- zincblende SiC, cobalt-for-silicon substitution (Co_{Si}), 3C polytype, charge 0, spin 1/2, about Cs symmetry, nucleus: C with 3 Si at 1.86 to 1.90 Å and 1 Co at 1.93 Å, 1.93 Å from the atom with the most spin: hybrid DFT (HSE06) isotropic ¹³C hyperfine coupling a -36.8 MHz, axial ¹³C hyperfine coupling b (A∥ = a + 2b) -13.1 MHz, net spin on the atom (in its Voronoi cell) -0.140 electrons, net s spin on the atom (in its PAW sphere) -0.008 electrons, net p spin on the atom (in its PAW sphere) -0.086 electrons
- diamond (C), zirconium on a lattice site (Zr_{C}), charge +1, spin 1/2, about Cs symmetry, nucleus: C with 4 C at 1.48 to 1.57 Å, 3.28 Å from the atom with the most spin, mean of 2 alike: r2SCAN on HSE06 geometries (remark: in a test radical the isotropic part was over 25% off the all-electron value) isotropic ¹³C hyperfine coupling a 12.1 MHz, axial ¹³C hyperfine coupling b (A∥ = a + 2b) 0.76 MHz
- α-Al2O3, carbon-for-aluminum substitution neighboring a carbon-for-oxygen substitution (C_{Al}–C_{O}), charge 0, spin 1/2, about C1 symmetry, nucleus: C with 1 C at 1.34 Å and 2 O at 1.36 to 1.37 Å, part of the defect, 1.34 Å from the atom with the most spin: r2SCAN on HSE06 geometries (remark: in a test radical the isotropic part was over 25% off the all-electron value) isotropic ¹³C hyperfine coupling a -42.9 MHz, axial ¹³C hyperfine coupling b (A∥ = a + 2b) -4.54 MHz
- HfZrO4 [Pc], C on O's site next to W on Hf's site, polar orthorhombic phase, Hf and Zr in alternate (001) planes, charge +1, spin 1/2, on the O site with 2 Hf and 1 Zr at a mean 2.11 Å, about C1 symmetry, nucleus: C with 1 W at 1.85 Å, 1 Hf at 2.36 Å and 1 Zr at 2.36 Å, part of the defect and with the most spin: PBEsol on HSE06 geometries (remark: this charge is never the stable one) isotropic ¹³C hyperfine coupling a 28.6 MHz, axial ¹³C hyperfine coupling b (A∥ = a + 2b) 39.9 MHz, net spin on the atom (in its Voronoi cell) 0.478 electrons
- hexagonal BN, beryllium-for-boron substitution neighboring a carbon-for-nitrogen substitution (Be_{B}–C_{N}), at the measured lattice, charge 0, spin 1, about C2v symmetry, nucleus: C with 2 B at 1.50 Å and 1 Be at 1.76 Å, part of the defect and with the most spin: r2SCAN on HSE06 geometries (remark: the ground state is unsure; in a test radical the isotropic part was over 25% off the all-electron value) isotropic ¹³C hyperfine coupling a 76.8 MHz, axial ¹³C hyperfine coupling b (A∥ = a + 2b) -33.0 MHz
- hexagonal La2O3, carbon-for-oxygen substitution (C_{O}), charge 0, spin 1, on the O site with 6 La at a mean 2.73 Å, about C2h symmetry, nucleus: C with 6 La at 2.79 to 2.80 Å and 6 O at 3.13 to 3.20 Å, part of the defect and with the most spin: hybrid DFT (HSE06) isotropic ¹³C hyperfine coupling a 10.7 MHz, axial ¹³C hyperfine coupling b (A∥ = a + 2b) -30.8 MHz, net spin on the atom (in its Voronoi cell) 1.612 electrons, net s spin on the atom (in its PAW sphere) 0.029 electrons, net p spin on the atom (in its PAW sphere) 0.707 electrons
- ferroelectric orthorhombic HfO2, carbon-for-oxygen substitution neighboring a titanium-for-hafnium substitution (C_{O}–Ti_{Hf}), charge -1, spin 1/2, on the O site with 3 Hf at a mean 2.10 Å, about C1 symmetry, nucleus: C with 1 Ti at 1.89 Å and 2 Hf at 2.24 to 2.25 Å, part of the defect and with the most spin: r2SCAN on HSE06 geometries (remark: this charge is never the stable one; the electron may be partly the host's own; in a test radical the isotropic part was over 25% off the all-electron value) isotropic ¹³C hyperfine coupling a 86.6 MHz, axial ¹³C hyperfine coupling b (A∥ = a + 2b) 54.1 MHz